DFT results

Calculations on ReCaN3 (space group C2/c) with HSE yield a mean atomic volume of 15.7 Å3/atom.
Calculations on a (113)-oriented surface of AlNi6Ge (space group P4/mmm) with r²SCAN yield a γ_surf of 2.12 J m-2.
Calculations on Mo8WY7F48 (space group R-3) with r2SCAN+U (remark: the magnetic order is undecided) yield a maximum on-site magnetic moment of 1.76 μB, a μ0M of 0.23 T and a lowest energy among non-FM spin configurations, referenced to FM of -7 meV per magnetic atom.
Calculations on SrTiSi2O7 (space group Cmcm) with derived from HSE06, and from the study of self-trapping (r2SCAN, with the carrier's self-interaction removed), with any spin-orbit correction yield a calculated band gap (including any spin-orbit correction) minus the self-trapped electron level depth of 3.57 eV.
With RPBE, we obtain for a (100)-oriented surface of Sc4SbTe3 (space group I4/mmm) (remark: on (100), next to Sc) an Ea(H2(g) dissociative adsorption, RPBE) of 1.072 eV and an ETS for H2 dissociation in RPBE of 1.07 eV.
Calculations on the point defect V(N)^0 in AlMgSiN3 (space group Cc) with r²SCAN yield a change in total supercell magnetisation on introducing a vacancy of 1 μB.
Calculations on Al4Mn13Bi2Si2O28 (space group C2/m) with r2SCAN+U yield a mean atomic volume of 11.8 Å3/atom.
Calculations on HgCd3Se4 (space group P-43m) with HSE yield a calculated band gap of 1.06 eV.
Calculations on a (114)-oriented surface of Ag2CuMg (space group I4/mmm) with r²SCAN yield a γ_surf of 1.12 J m-2.
Calculations on a (001)-oriented surface of AlSr2O4 (space group I4/mmm) with r²SCAN (remark: on (001), nearest to O) yield a CH4 dissociation barrier relative to the adsorbed molecule at the r2SCAN level of 0.50 eV, a r2SCAN activation energy for CH4 dissociation from the gas phase of 0.378 eV and a transition-state (TS) energy for CH4 splitting at the r2SCAN level of 0.38 eV.
Calculations on CdMgSeS (space group P3m1) with r2SCAN+rVV10 yield an incompressibility of 56 GPa.
With r²SCAN, we obtain for a (110)-oriented surface of PtW (space group Fd-3m) a vacuum work function of 4.78 eV.